DFT results

At the DFT (r2SCAN) level, the (100) surface plane of Na2S (Pnma) shows an ionisation energy of 3.42 eV.
According to DFT (r2SCAN), the (001) surface plane of Sc2Zr5GeS14 (P-1) has an ionisation energy of 6.38 eV.
At the r2SCAN+rVV10 level, the (10-1) surface plane of CsAgHfTe2S (P21/m) shows an ionisation energy of 1.55 eV.
At the DFT (r2SCAN) level, the (010) surface of Ca3CrN3 (Cmcm) shows an ionisation energy of 1.58 eV.
At the r2SCAN+rVV10 level, the (0001) surface plane of InPa2O6 (P-3m1) shows an ionisation energy of 5.70 eV.
At the DFT (r2SCAN) level, the (10-14) surface plane of Si2C3H6 (R-3c) shows an ionisation energy of 5.41 eV.
According to DFT (r2SCAN), the (01-15) surface plane of Gd2VO2Se2 (R-3m) has an ionisation energy of 3.94 eV.
According to r2SCAN+rVV10, the (111) surface plane of elpasolite Cs2NaScBr6 has an ionisation energy of 5.51 eV.